compound & space group & case & functional & remark & result \\
\hline
a free-standing (110) film of 4 cation layers cut from polar orthorhombic (Pca21) HfO2 & - & polar axis c, bare & r2SCAN+rVV10 & not checked against measurements & effective coordination number (ECN) in cation layer 1 from the surface, top and bottom averaged 5.3; effective coordination number (ECN) in cation layer 2 from the surface, top and bottom averaged 6.6 \\
Hf(NEt2)4 adsorbed on α-cristobalite SiO2(101) with 4.9 single silanols per nm² & - & non-dissociative adsorption, θ = 0.61 nm⁻² & rev-vdW-DF2//r2SCAN+rVV10 & the same calculation in r2SCAN+rVV10 missed its lab check; at best metastable, as a reacted form is lower in r2SCAN+rVV10 & ΔE$_{ads}$ (negative means binding) -0.97 eV \\
GaN (P63mc) with Mg on 2.08% of the Ga sites (9.2×10²⁰ cm⁻³) & - & periodic array of neutral dopants, at the undoped r2SCAN lattice, no spin-orbit coupling & LAK on r2SCAN geometries & the same calculation in HSE06 missed its lab check & shift of the absorption onset to higher energy on adding as many holes to the rigid bands of the undoped host 0.227 eV; optical effective mass of the undoped host at the same hole concentration in the rigid-band approximation 1.47 m_0; unscreened intraband plasma energy ħω_p of the dopant-free host with the Fermi level rigidly shifted to the same hole density 0.927 eV \\
electron ionization of gaseous CoF(CO) with neutral loss of CoF to leave CO⁺ and 2 free electrons & - & - & ωB97M-V//ωB97X-D3(BJ) & not checked against measurements; a ground state's spin is unsure; spin-contaminated & E$_{th}$ (thermochemical, 0 K) 15.87 eV \\
hcp Ru & P63/mmc & Hf on Ru's site & r²SCAN & the same calculation in PBEsol missed its lab check & V$_{rel}$ 6.3 Å^3; slope of the defect formation energy versus biaxial strain in the (001) plane (tensile positive) -149 meV/%; slope of defect formation energy vs. axial tensile strain, uniaxial stress in the [100] direction -55 meV/% \\
amorphous In-Zn oxide (In:Zn = 5:1) & - & O atom (bonded to 2 In and 1 Zn; to 3 In and 1 Zn without the defect; 3.63 Å from the defect) at an O vacancy (charge +2; the missing O was bonded to 1 In and 2 Zn; nearest metals In at 2.4 Å, Zn at 2.4 Å, Zn at 2.7 Å, In at 3.6 Å and In at 3.7 Å) & r²SCAN & such values missed their lab check; a learned potential made the glass & ¹⁷O NMR quadrupolar coupling parameter C_Q 4.71 MHz; EFG asymmetry parameter η 0.59 \\
Ru$_{2}$Si & Pnma & - & RPBE on rescaled r2SCAN geometries & not checked against measurements & bulk ballistic G/A along [010] (T = 300 K) 0.739 ×10¹⁵ S/m² \\
O-vacancy defect with H and F added, near the a-Al$_{2}$O$_{3}$/a-InGaZnO$_{4}$ heterointerface & - & 2.4 angstroms inside the InGaZnO$_{4}$ (amorphous) from interface 1 & r²SCAN & one site in one model; one charge is only metastable; the glass itself may hold the carrier; the same calculation in HSE06 missed its lab check & trap energy E$_{T}$ − E$_{V}$ for the +2/0 transition, with respect to the a-InGaZnO$_{4}$ valence band 2.34 eV \\
polar orthorhombic HfO$_{2}$ whose cation sites are 12.5% Y and 6.25% Ge, with 3.12% of the O sites vacant to compensate & - & zero pressure, one Hf$_{26}$Y$_{4}$Ge$_{2}$O$_{62}$ SQS & PBEsol & not checked against measurements & a 5.226 Å; unit-cell edge b 5.063 Å; c 5.091 Å \\
amorphous gallium zinc oxide with an atomic Ga:Zn ratio of 5:1 & - & O atom (bonded to 2 Ga and 2 Zn; to 2 Ga and 1 Zn without the defect; 3.42 Å from the defect) at an O vacancy holding two H (charge +2; as one H on metal and a hydroxyl; the missing O was bonded to 2 Ga and 2 Zn; nearest metals Ga at 1.8 Å, Zn at 2.2 Å, Ga at 2.3 Å, Zn at 2.5 Å and Ga at 3.2 Å) & r²SCAN & not checked against measurements; a learned potential made the glass; without the cell's charged background, about 0.2 eV higher per unit of positive charge; with the core hole its sign may differ & initial-state chemical shift of the O 1s binding energy from its mean in the defect-free film -0.32 eV; O 1s binding energy shift without final-state effects, relative to the same atom in the absence of the defect 0.02 eV \\
a-InGaZnO$_{4}$ at a low density of 4.75 g/cm³ & - & Ga atom (bonded to 4 O; 3.36 Å from the defect) at interstitial H (charge -1; as H on metal; nearest metals Zn at 1.6 Å, In at 2.1 Å, Zn at 2.1 Å, Ga at 3.0 Å and In at 3.2 Å) & HSE06 on r2SCAN geometries & such values missed their lab check; a learned potential made the glass; usually not the lowest form at this charge; the sign means little, as η is near 1 & gallium-71 quadrupolar coupling C_Q 24.7 MHz \\
the aqueous cleavage of the Si-N bond of Si(NH2)3-NHSiH3 (a cluster model of silicon nitride) by HF with HCl & - & 3 further explicit waters, etchant at 1 mol/L, its parts already together, associative path & LC-ωPBE-D3(BJ)/SMD//B3LYP-D4 & this method missed its lab check & relative Gibbs energy of intermediate 3 (adduct, 25 °C, separated reactants = 0) -156.1 kJ mol⁻¹; TS4 Gibbs energy ΔG referenced to the separate reactants at 25 °C (transfer of hydrogen) -121.5 kJ mol⁻¹; free energy of the adduct INT4 relative to the isolated reactants at 25 °C -124.3 kJ mol⁻¹; ΔG‡ of TS5 measured from the separated reactants (H-transfer step, 25 °C) -122.1 kJ mol⁻¹; G(fifth intermediate, adduct) − G(separated reactants) at 25 °C -130.8 kJ mol⁻¹; Gibbs free energy of TS6 (Si-N bond cleavage) relative to the separated reactants at 25 °C -98.2 kJ mol⁻¹ \\
reaction COH* → OH* + C* on Ni/Si-terminated NiSi(010) (axes b < a < c) & - & - & harmonic transition-state theory on rev-vdW-DF2 & this method missed its lab check on barriers & log10 of the rate constant of the forward reaction in s⁻¹ at 200 °C 8.3; log10 of the rate constant of the forward reaction in s⁻¹ at 300 °C 9.1; log10 of the rate constant of the forward reaction in s⁻¹ at 400 °C 9.6; log10(k$_{rev}$/s⁻¹) at 300 °C, per site at unit coverages -1.9 \\
gas-phase reaction PtO2 → Pt + O2 & - & - & RPBE//PBE0-D3(BJ) & not checked against measurements; spin-orbit coupling is treated only roughly; a ground state's spin is unsure & molar enthalpy of reaction at 298 K 340.5 kJ mol⁻¹ \\
gas-phase reaction RuO4 + SiF(OSiH3)3 → RuO3(OSi(OSiH3)3)F & - & second reactant: a molecular model of a fluoride; surface modeled: silica & ωB97X-D3(BJ) & - & Hirshfeld atomic charge on ruthenium in reactant 1 1.07 e; Si–F interatomic distance for the bond undergoing reaction in the second reactant 1.58 Å; Mayer bond order of the reacting Si-F bond in the second reactant 1.22; Hirshfeld atomic charge of Si at the reaction center in reactant 2 0.63 e \\
amorphous 3:1:1 indium-gallium-zinc oxide & - & O atom (bonded to 1 Ga and 2 Zn at 1.79 to 1.94 Å) (the lower in coupling of 2 such), defect-free quenched configuration #4 & r2SCAN with semicore states & such values missed their lab check; a learned potential made the glass & ¹⁷O NMR quadrupolar coupling parameter C_Q 4.50 MHz \\